r²SCAN predicts that V2FeGe (Ama2) has a shortest V–Fe distance of 2.30 Å, a nearest-neighbour spacing d(V–V) of 2.32 Å and a shortest Fe–Ge distance of 2.59 Å. r²SCAN predicts that FeRh2 (Cmmm) has a shortest Fe–Rh distance of 2.62 Å and a nearest-neighbour spacing d(Rh–Rh) of 2.64 Å. r²SCAN predicts that Ba3ErNp2O9 (Cm) has a shortest Np–O distance of 2.05 Å, a shortest Er–O distance of 2.19 Å and a shortest Ba–O distance of 2.75 Å. r²SCAN predicts that B2 RhAl has a shortest Rh–Al distance of 2.58 Å. r2SCAN+rVV10 gives SrAgBr2Cl (P21/m) a shortest Ag–Br distance of 2.76 Å, a shortest Sr–Cl distance of 2.89 Å and a shortest Sr–Br distance of 3.09 Å. r2SCAN+rVV10 predicts that Cs3SnS3 (C2/c) has a shortest Sn–S distance of 2.39 Å and a shortest Cs–S distance of 3.40 Å. r2SCAN+rVV10 gives C10H22N4S2 (P21/c) a shortest H–N distance of 1.06 Å, a shortest C–H distance of 1.09 Å, a shortest C–N distance of 1.18 Å and a shortest C–S distance of 1.62 Å. r²SCAN predicts that ZrPtAu (I4mm) has a shortest Zr–Pt distance of 2.83 Å and a shortest Pt–Au distance of 2.84 Å. r²SCAN predicts that Y2PdGe3 (Fmmm) has a shortest Pd–Ge distance of 2.39 Å and a shortest Y–Ge distance of 3.15 Å. r²SCAN gives Y6CdSi2S14 (P3) a shortest Si–S distance of 2.09 Å, a shortest Cd–S distance of 2.63 Å and a shortest Y–S distance of 2.78 Å. r2SCAN+rVV10 gives Rb3NdBi2Se6 (C2/m) a shortest Bi–Se distance of 2.96 Å, a shortest Nd–Se distance of 2.98 Å and a shortest Rb–Se distance of 3.40 Å. r2SCAN+rVV10 predicts that Ba3MgO (Pm-3m) has a shortest Ba–O distance of 2.78 Å and a shortest Ba–Mg distance of 3.94 Å. r2SCAN+rVV10 predicts that Na2SrBiH (P4/mmm) has a shortest Na–H distance of 2.42 Å, a shortest Sr–H distance of 2.60 Å and a shortest Sr–Bi distance of 3.43 Å. r²SCAN gives LaPd4Te2 (P42/mnm) a shortest Pd–Te distance of 2.70 Å and a shortest La–Te distance of 3.23 Å. r²SCAN predicts that Hf4FeNi (I422) has a shortest Hf–Fe distance of 2.70 Å and a shortest Hf–Ni distance of 2.70 Å. r²SCAN gives VFeCoSi (F-43m) a shortest Fe–Si distance of 2.43 Å, a shortest V–Co distance of 2.43 Å and a shortest V–Fe distance of 2.43 Å. r²SCAN predicts that V12IrPt3 (Pmmm) has a nearest-neighbour spacing d(V–V) of 2.37 Å, a shortest V–Ir distance of 2.65 Å and a shortest V–Pt distance of 2.67 Å. r²SCAN predicts that Zr6In5Ga (Immm) has a shortest Zr–Ga distance of 2.99 Å, a shortest Zr–In distance of 3.05 Å and a nearest-neighbour spacing d(In–In) of 3.07 Å. r2SCAN+rVV10 gives TlBa5I4 (I4/m) a shortest Tl–Ba distance of 3.36 Å and a shortest Ba–I distance of 3.51 Å. r2SCAN+rVV10 predicts that Zr6RuCl15 (Im-3m) has a shortest Zr–Ru distance of 2.53 Å and a shortest Zr–Cl distance of 2.56 Å. r2SCAN+rVV10 gives SrIn2S4 (Fddd) a shortest In–S distance of 2.42 Å and a shortest Sr–S distance of 3.08 Å. r²SCAN predicts that KHg2F8 (P-1) has a shortest Hg–F distance of 1.97 Å and a shortest K–F distance of 2.77 Å. r²SCAN gives Nb6NiRu (Pm-3) a nearest-neighbour spacing d(Nb–Nb) of 2.55 Å, a shortest Nb–Ru distance of 2.85 Å and a shortest Nb–Ni distance of 2.86 Å. r²SCAN gives Y2AuSn2 (C2/m) a shortest Au–Sn distance of 2.74 Å and a shortest Y–Sn distance of 3.09 Å.